{"compound": "ordered Mg0.75Cd0.25Te", "space_group": "P-43m, No. 215", "system": "arsenic replacing magnesium (AsMg), an ordered alloy", "method": "DD-RSH-CAM", "remark": "spin-orbit coupling matters here, and is left out; a charge may not be stable", "trap level E_t − E_v (-2/-3) [eV]": 3.32, "trap depth E_c − E_t (-2/-3) [eV]": 0.04}
{"compound": "Ru(chd)(CO)2* → Ru(CO)2* + chd* on Ru(0001)", "system": "chd: 1,3-cyclohexadiene", "method": "harmonic transition-state theory on optB88-vdW//rev-vdW-DF2", "remark": "the same calculation in rev-vdW-DF2 missed its lab check on barriers; a ligand is bound by another atom than usual; DFT didn't follow the whole path; the saddle is mainly another motion than the bond's breaking", "300 °C reverse rate constant per site at unit coverages, log10(k/s⁻¹)": 2.9}
{"compound": "the aqueous cleavage of the Si-O bond of Si(OH)3-OAs(OH)2 (a cluster model of arsenic-doped oxide) by water (helped by NH3)", "system": "3 further explicit waters, etchant at 1 mol/L, associative path", "method": "PBE0-D3(BJ)/SMD//B3LYP-D4", "remark": "this method missed its lab check", "complexation free energy at 25 °C (reactant complex minus separated reactants) [kJ mol⁻¹]": 0.1, "first transition-state free energy with respect to infinitely separated reactants (silicon–oxygen bond formation and hydrogen transfer, 25 °C) [kJ mol⁻¹]": 52.8, "Gibbs free energy of the intermediate (adduct) relative to the separated reactants at 25 °C [kJ mol⁻¹]": 35.7, "ΔG(isolated reactants → transition state 2) for cleavage of the Si–O bond at 25 °C [kJ mol⁻¹]": 49.9, "product-complex free energy at 25 °C, referenced to the free reactants [kJ mol⁻¹]": 5.7}
{"compound": "a-GaZnO (Ga:Zn = 1:5)", "system": "O atom (bonded to 1 Ga and 2 Zn; 2.62 Å from the defect) at an O vacancy (charge 0; the missing O was bonded to 1 Ga and 3 Zn; nearest metals Ga at 1.5 Å, Zn at 1.6 Å, Zn at 2.7 Å, Zn at 2.8 Å and Zn at 3.1 Å)", "method": "DFT-r2SCAN", "remark": "such values missed their lab check; a learned potential made the glass", "electric quadrupole coupling constant C_Q of the O-17 nucleus [MHz]": 4.49, "η_Q": 0.34}
{"compound": "C-type Y2O3", "system": "silicon–germanium defect pair (SiY–GeY), in its lowest form at each charge", "method": "DD-r²SCAN", "remark": "not checked against measurements", "min eig(P_ij), elastic dipole tensor, q = +2, E_F − E_VBM = 0 (positive for expansion) [eV]": -30.1, "intermediate principal component of the defect elastic dipole in charge state +2, Fermi energy at the valence-band maximum, positive for a defect that expands the host [eV]": -24.3, "largest eigenvalue of the defect force-dipole tensor at charge +2, with the Fermi level at the valence band edge (positive when the defect expands the lattice) [eV]": -14.8}
{"compound": "wurtzite AlN", "system": "zinc–germanium defect pair (ZnAl–GeAl), in its lowest form at each charge", "method": "DD-r²SCAN", "remark": "not checked against measurements", "minimum principal component of the elastic dipole tensor for q = 0 (positive = expansive) [eV]": 4.7, "second-largest principal component of the elastic dipole tensor for charge state 0 (positive if the defect expands the lattice) [eV]": 5.3, "highest principal component of the elastic dipole tensor, P_max (charge state 0, positive for expansion of the host) [eV]": 6.3}
{"compound": "chlorinated (-111) facet of m-HfO2 carrying 9.2 Cl per square nanometre", "system": "ligand transfer Cl* + H(Me2amd) → Me2amd* + HCl (Me2amd = N,N'-dimethylacetamidinate), which hands Me2amd to a top Hf atom (originally bonded to 4 O and 3 Cl), 1.31 nm² cell", "method": "r²SCAN+rVV10", "remark": "not checked against measurements; a far lower form of the product probably exists; a surface atom is also pulled from its site; includes the strain of a crowded layer; the product has a lower form", "reaction energy from the separated reactants to the separated products [eV]": 1.55}
{"compound": "baddeleyite (ZrO2)", "system": "titanium–silicon defect pair (TiZr–SiZr), charge +1, spin 1/2, about C1 symmetry, nucleus: O with 3 Zr at 2.03 to 2.21 Å, 2.79 Å from the atom with the most spin", "method": "r²SCAN on HSE06 geometries", "remark": "a lower, rearranged state exists; in a test radical the isotropic part was over 25% off the all-electron value", "¹⁷O isotropic hyperfine coupling constant [MHz]": -6.13, "anisotropic ¹⁷O hyperfine coupling constant b (A∥ = a + 2b) [MHz]": -5.19}